Simulation summary

SnMgO$_3$ (C2/m) by DFT-PBEsol => ⟨d⟩ from the Mg site to its 4 NNs 2.024 Å
ZnAl2O4 spinel (Fd-3m), -2.4% uniaxial strain along [001], other dimensions held by DFT-PBE => average nearest-neighbor distance ⟨d$_{NN}$⟩ 1.913 Å, minimum first-shell distance around Zn 1.956 Å, first-shell Zn bond distance (max.) 1.956 Å